[DFT (r2SCAN)] GaN in No. 186, sodium on the gallium sublattice at a threading edge dislocation with b = 1/3⟨11-20⟩, Burgers vector 1/3⟨11-20⟩, line along [0001], glide plane (1-100), core structure: 5/7 ring, one defect per 10.4 Å of line (remark: not checked against measurements): transition level above the bulk valence band (+1/0, at the core) = 1.25 eV, transition level above the bulk valence band (0/-2, at the core) = 1.38 eV, transition level above the bulk valence band (+1/0, in the bulk) = 0.12 eV, transition level above the bulk valence band (0/-1, in the bulk) = 0.51 eV, transition level above the bulk valence band (-1/-2, in the bulk) = 0.82 eV
[r²SCAN+rVV10//rev-vdW-DF2] the reaction TaCpN* + H* → TaN* + CpH* on N-terminated ε-TaN(10-11) (remark: this method puts whole depositions too far uphill): reaction energy (each species adsorbed separately) = 1.31 eV
[HSE06 ΔSCF on r²SCAN+rVV10 geometries] OH/H-terminated Ge(100)-(2×1) (one of each per dimer, all OH on the same side of the dimer row), surface Ge atom (bonded to O and Ge, and to 2 O of the adsorbate; 1.2 Å below the adsorbate-free surface's top heavy atom) beside reacted O3 (split into O (on Ge) and O2 (on Ge)), coverage 0.78 per nm² (remark: a 3p hole stands in for the 3d one; other products may be lower): core-level Ge 3d5/2 binding energy (from the vacuum level of the adsorbate-free surface, calibrated to one measured line) = 35.39 eV, core-level Ge 3d5/2 binding-energy shift (relative to the substrate's own line) = 1.43 eV
[RPBE on r²SCAN geometries] IrSi in Pnma, dissolved Rh, rich limits set by the pure elements or spontaneous vacancies, ignoring other compounds (remark: not checked against measurements): equilibrium activation energy of diffusion as an interstitial, from its most stable site (Ir-rich) = 3.46 eV, equilibrium activation energy of diffusion as an interstitial, from its most stable site (Si-rich) = 4.79 eV
[LAK on r²SCAN geometries] amorphous In-Ga-Zn oxide (In:Ga:Zn = 1:2:1), In atom (bonded to 6 O at 2.05 to 2.38 Å), defect-free, quenched sample 8 (remark: such values missed their lab check, which had only other elements; a learned potential made the glass; the sign means little, as η is near 1): quadrupole coupling C_Q of ¹¹⁵In = 195 MHz
[DFT (PBEsol)] magnesium on Si sites in the tetragonal WSi₂(110) / Ti-terminated TiN(111) coincidence interface, one solute atom per 0.71 nm², matched at 4:9 surface cells, rotated by 0.2°, TiN strained by 1.2% and 0.4% (remark: the same calculation in r2SCAN missed its lab check; an idealized interface, with no sites tried inside the TiN; the conductor would break within itself first): Rice-Wang change in the work of separation per solute atom (negative if embrittling) (solute on the WSi2 fracture surface) = -1.03 eV
[hybrid DFT (HSE06)] α-quartz SiO₂, C substituting for Si adjacent to an interstitial H atom (C(Si)–Hᵢ), net spin 1 μB at charge 0 and 0 μB at charge -1, in a metastable form at charge -1 (remark: it has rearranged away from the named sites; one charge is never the lowest (negative U); such values missed their lab check): emission width at 0 K (hole capture at charge -1) = 0.77 eV
[PBE0-D3(BJ)/SMD//B3LYP-D4] aqueous oxidation of the Si-H bond of Si(OH)₃-H by H₂O₂ with F⁻, 3 further explicit waters, etchant at 1 mol/L, its parts already together, multistep oxidation (remark: this method missed its lab check): Gibbs energy barrier at 25 °C (largest rise from the reactants or any minimum reached first) = 85.4 kJ/mol, log10 of the Eyring rate per bond in s⁻¹ (25 °C, 1 mol/L of preassociated etchant) = -2.2
[PBEsol ΔSCF on r²SCAN+rVV10 geometries] clean monoclinic HfO₂(001) surface, surface Hf atom (bonded to 5 O, and to Cl of the adsorbate; 0.9 Å below the adsorbate-free surface's top heavy atom; Hf-O 1.93 to 2.18 Å, Hf-adsorbate Cl 2.79 Å) beside reacted Si2Cl6 (split into Cl4Si2 (on O) and 2 × Cl (on Hf)), coverage 0.95 per nm² (remark: its lab check passed, but had no case like this; the surface is metastable, as it has a lower form; its calibration, in a metal, may not carry over; other products may be lower; less sure for a transition metal in a compound): core-level Hf 4f7/2 binding energy (from the vacuum level of the adsorbate-free surface, calibrated to one measured line) = 21.93 eV
[LAK on r²SCAN geometries] amorphous In-Ga-Zn-O (In:Ga:Zn = 2:1:3), O atom (bonded to 1 In and 3 Zn; 3.05 Å from the defect) at an O vacancy holding one H (charge -1; as H on metal; the missing O was bonded to 1 In and 3 Zn; nearest metals Zn at 2.0 Å, Zn at 2.2 Å, In at 2.2 Å, Zn at 2.4 Å and Zn at 3.2 Å) (remark: such values missed their lab check; a learned potential made the glass; it may ionize in a larger cell; metals trap two of the electrons, and in HSE06 such forms are almost never as stable as charge +1): quadrupole coupling C_Q of ¹⁷O = 2.27 MHz
[rev-vdW-DF2] SiCl₄* → SiCl₃* + Cl* step on Si-terminated CoSi₂(111) at an N,N'-diisopropylacetamidinate (iPr-amd) precoverage of 1.3 nm⁻², 1.49 nm² cell, iPr-amd: N,N'-diisopropylacetamidinate (remark: this method missed its lab check on clean surfaces' barriers; the saddle is mainly another motion than the bond's breaking): activation barrier from the adsorbed reactant = 0.98 eV, energy of the transition state relative to the gas-phase reactant = 0.52 eV
[r²SCAN ΔSCF on r²SCAN+rVV10 geometries] amorphous Al2O3 with 7.2 OH per nm², C atom (in a molecule with no bond to the surface; bonded to 3 H and Pt; one of 3 alike) of intact adsorbed Pt(MeCp)Me3, coverage 0.90 per nm² (remark: its lab check passed, but had no case like this; one small patch, and a learned potential made the glass; the surface is metastable, as it has a lower form): core-level C 1s binding energy (from the vacuum level of the adsorbate-free surface, calibrated to one measured line) = 288.73 eV
[r²SCAN+rVV10] hydroxylated anatase TiO2(001), with 4.7 terminal OH per nm², reaction OH* + AcOH → OAc* + H2O (surface group's replacement), 1.28 nm² cell (remark: the saddle covers only a later part of the step): zero-point correction to the activation barrier (from the adsorbed state) = -0.02 eV, zero-point correction to the transition-state energy (relative to the separated reactants) = 0.02 eV
[r²SCAN+rVV10] 6-layer stack of BN in Ab Bc Ca Ab Ca Ab stacking, sites lettered from the bottom, anions in capitals (remark: not checked against measurements): mean electrostatic potential at layer 5's atoms minus layer 4's (from the bottom) = -118.9 mV, electron transfer upward from layer 4 to layer 5 = 3.29 ×10¹² cm⁻², mean electrostatic potential at layer 6's atoms minus layer 5's (from the bottom) = 90.2 mV, electron transfer upward from layer 5 to layer 6 = -2.99 ×10¹² cm⁻²
[transition-state theory on RPBE with PBEsol's prefactor] a single Mo adatom on Cu(111) with Cr in a quarter of its top layer (remark: not checked against measurements; the search for paths was incomplete; functionals disagree on its spin; the added element's arrangement is assumed; the prefactor is assumed, and may be tenfold off): rate per path of exchange with a surface atom (25 °C) = 1.1e-07 s⁻¹, rate per path of exchange with a surface atom (100 °C) = 0.00085 s⁻¹, rate per path of exchange with a surface atom (250 °C) = 22 s⁻¹, rate per path of exchange with a surface atom (400 °C) = 6300 s⁻¹
[PBEsol with spin–orbit coupling + Landauer transport] interstitial O atom at the boundary between fcc Ir grains meeting on (1 4̄ 1)/(1̄1 4̄ 5), asymmetric Σ27, 35.4°, site ranked 2 of 123 from the most stable by a learned potential, 1.06 solute atoms per nm² (remark: the same calculation in r2SCAN missed its lab check on pure metals' clean boundaries; the solute changed the boundary's structure): specific resistance added to the clean boundary's = 0.010 fΩ m², specific resistance = 0.658 fΩ m², mean electron reflection probability (incident from the (1 -4 1) grain) = 56.1 %, mean electron reflection probability (incident from the (-11 -4 5) grain) = 55.8 %, Landauer conductance per area = 0.8504 ×10¹⁵ S/m²